Computed values

| formula | space group | case | theory | remark | N(E) within ~0.4 eV of EF [states/eV per atom] |
|---|---|---|---|---|---|
| tetragonal HfPdTaTi | P4mm, tetragonal | - | DFT-r2SCAN | - | 0.867 |
| trigonal Ag2Au3In4 | P3m1, trigonal | neutral In antisite on the Ag site (10-fold site), 36-site supercell | DFT-HSE06 | - | 0.298 |
| tetragonal Ga2HfTi2 | P4/mbm, tetragonal | Ga-site Hg, Hg doping level: 6.25% | DFT-HSE06 | doubtful: the cells may differ in a second way, such as a distortion that only some of them made, so their differences needn't come from the stated change | 0.675 |
| La4GeBiTe2 | P2/m | - | DFT-r2SCAN | - | 0.337 |